Calculated properties

Q: What does LAK on r2SCAN geometries give for an O atom (bonded to 1 In, 1 Ga and 1 Zn at 1.90 to 2.09 Å) in amorphous InGaZnO4 of low density (5.53 g/cm³) (defect-free, quenched sample 7) (remark: such values missed their lab check; a learned potential made the glass)?
A: The ¹⁷O quadrupole coupling constant (C_Q) is 3.68 MHz.